Computed values

PET-MAD-S 1.6 (machine-learned potential) predicts that orthorhombic zinc silicon nitride (uniaxial [001] strain of -2%) has a volume per atom of 10.2 A^3/atom. PBEsol predicts that wurtzite lithium bromide (ε = -4.5% along [1-100], all other strain components zero) has a static k value of 4.6. In the lab, unstrained LiBr (NaCl structure, Fm-3m) shows a static permittivity of 13.54 (350 K).